Computed values

At the LDA level, Sc3In2N5 (I4/mmm) shows an electron effective mass of 0.28 m₀.

According to PBEsol, KLaHf2O6 (P4/mmm) has an electron effective mass of 0.56 m₀.

At the r2SCAN level, O4 Sc1 Ta1 (No. 115) (in the AlTaO4 lattice) (remark: doubtful) shows an electron effective mass of 0.73 m₀.

According to PBE+D3, In3Ga2P4As (R3m) has an electron effective mass of 0.05 m₀.

At the PBEsol level, HfZrSe4 (P21/m) (-1% uniaxial strain along [100]) shows an electron effective mass of 0.34 m₀.

According to PBE, ordered Mg0.5Zn0.5O (No. 31) ((001) biaxial strain, ε = +2%) has an electron effective mass of 0.26 m₀.

According to r2SCAN, Be1 S2 Se1 Zn2 (No. 156) has an electron effective mass of 0.21 m₀.

At the PBE level, quartz-type GaPO4 ((0001) biaxial strain, ε = -2.4%) shows an electron effective mass of 0.51 m₀.

At the PBEsol level, ordered Sc0.5Al0.5BN2 (No. 160) shows an electron effective mass of 3.48 m₀.

At the PBE level, ordered Cd0.25Hg0.25Zn0.5Se (No. 156) (remark: doubtful: the gap is so narrow that the bands may be inverted) shows an electron effective mass of 0.04 m₀.

At the PBE level, Na2 O2 Pt1 (No. 71) ((001) biaxial strain, ε = +2.4%) shows an electron effective mass of 0.93 m₀.

According to PBEsol, Bi2 Fe1 In1 O6 (No. 146) has an electron effective mass of 2.08 m₀.

At the PBEsol level, ordered Hf0.25Zr0.75Se2 (No. 38) (remark: doubtful: the gap is so narrow that the bands may be inverted) shows an electron effective mass of 0.52 m₀.

According to PBEsol, cubic BaTiO3 (uniaxially strained by +0.5% along [110]) has an electron effective mass of 0.57 m₀. Experiment gives unstrained BaTiO3 (P4mm) an electron mass of 6.5 m_e.

According to PBE, an ultrathin sheet of Bi1 Sb5 Te9 (uniaxially strained by +0.5% along a shortest lattice vector) has an electron effective mass of 0.10 m₀.

According to LDA, ordered Mg0.25Zn0.75O (No. 156) (uniaxially strained by +1.6% along [1-100]) has an electron effective mass of 0.21 m₀.